Calculations on zircon-type praseodymium vanadate with r²SCAN, of the electrons alone, at long wavelengths yield a birefringence Δn of 0.204 and an index of refraction (n) of 1.971. With a hydrogen-like model (on r²SCAN+rVV10's band mass), we obtain for the copper interstitial (Cu_{i}) in ordered InAs0.75P0.25 (P-43m) (remark: a hydrogen-like estimate) a donor level below the CBM of 0.00 eV and a deepest defect energy level (above the VBM or below the CBM, whichever is closer) of 0.00 eV. With r2SCAN, we obtain for IrCaP (I41md) a net magnetization of 0.0 Bohr magnetons per atom. Calculations on the (0001) facet of C14 Laves phase Ag2K with RPA, on RPBE's structures (remark: relaxed again to a volume 13% larger than its try's) yield an adsorption energy of CO in the random phase approximation of -0.04 eV. Calculations on carbon substituting for arsenic (CAs) in ordered BeSiAs1.5P0.5 (C2) with a hydrogen-like model (on r²SCAN's band mass) (remark: a hydrogen-like estimate) yield an acceptor energy level EA measured from the top of the valence band of 0.05 eV and a deepest defect energy level (above the VBM or below the CBM, whichever is closer) of 0.05 eV. With r²SCAN, intrinsic part, bands filled at 300 K, we obtain for Ba6PtTi5O18 (P3m1) a σSH (r2SCAN) of 1 ħ/e S/cm and a collinear spin Hall conductivity from r2SCAN with spins parallel to the spin current of 0 ħ/e S/cm. Calculations on TaZr5Si4 (P4/m) with r²SCAN+rVV10 yield a net magnetization of 0.0 Bohr magnetons per atom. With r2SCAN, we obtain for Mn3As (Cmcm) a highest magnetic moment on any atom of 4.00 μ_B, a magnetization of 0.00 T and an absolute spin polarisation at the Fermi level of 0.00 %. With HSE06, we obtain for MoSmO4Cl (C2/m) a ρ of 4.52 g/cm3. Calculations on HgPrCsSe3 (Cmcm) with r²SCAN+rVV10 yield a ρ of 6.04 g/cm3 and an energy above the lowest-energy combination of other phases of -14 meV/atom. Measurements on it find a density of 6.153 g/cm³ (orthorhombic, 153 K, calculated from X-ray cell). With the filling of voids (a learned potential's choice of filling), we obtain for zirconium titanate (P2/c) (element: H) an inserted H per f.u. of 2. With r²SCAN+rVV10, we obtain for caesium hexafluoroantimonate (R-3) a formation energy from the elements of -2.8 eV per atom.